* orthorhombic Zr6CN5 (space group Cmmm), (010) slab, 20.6 Å film: PBEsol mean density of states in a window of roughly ±0.2 eV centred on E_F 0.281 states/eV per atom
* vanadium diboride, (11-20) surface slab, about 8 Å thick, with Ta for the outermost V: r2SCAN mean density of states in a window of roughly ±0.2 eV centred on E_F 0.235 states/eV per atom
* sodium aluminum silicide NaAlSi, (100) surface slab, about 8 Å thick, with Mg for the outermost Al: r2SCAN mean density of states in a window of roughly ±0.2 eV centred on E_F 0.501 states/eV per atom
* rock-salt ScN (space group Fm-3m), (110) surface, 7.9 Å film: PBEsol mean density of states in a window of roughly ±0.2 eV centred on E_F 0.134 states/eV per atom
* orthorhombic TiNiSi, (001) slab, 7.0 Å film: PBEsol mean density of states in a window of roughly ±0.2 eV centred on E_F 1.034 states/eV per atom
* cubic titanium monosilicide (space group Fm-3m), (110) slab, 8.9 Å film: PBEsol mean density of states in a window of roughly ±0.2 eV centred on E_F 0.691 states/eV per atom
* hexagonal palladium monoselenide (space group P6_3/mmc), (10-10) slab, 9.9 Å film: PBEsol mean density of states in a window of roughly ±0.2 eV centred on E_F 0.562 states/eV per atom
* rhombohedral hafnium tantalum silicide HfTaSi2 (space group R-3m), (11-20) slab, 7.3 Å film: PBEsol mean density of states in a window of roughly ±0.2 eV centred on E_F 0.541 states/eV per atom
* cubic intermetallic CoMn (space group Pm-3m): PBEsol mean density of states in a window of roughly ±0.2 eV centred on E_F 0.909 states/eV per atom, ⟨v_F⟩ 2.959 10⁵ m/s, spin polarisation near the Fermi level 80.34 %, highest spin magnetic moment among all atomic sites 2.733 Bohr magnetons
* monoclinic tantalum molybdenum oxide TaMoO4 (space group Pm), two-dimensional crystal, 2 layers: rev-vdW-DF2 mean density of states in a window of roughly ±0.2 eV centred on E_F 0.311 states/eV per atom
* monoclinic intermetallic Mg2Zn (space group C2/m), (001) slab, 21.3 Å film: LDA (remark: doubtful: the k-mesh, or the interpolation on it, may be too coarse) mean density of states in a window of roughly ±0.2 eV centred on E_F 0.365 states/eV per atom
* CsCl-type AuMg, (110) slab, 13.8 Å film: optB86b-vdW mean density of states in a window of roughly ±0.2 eV centred on E_F 0.291 states/eV per atom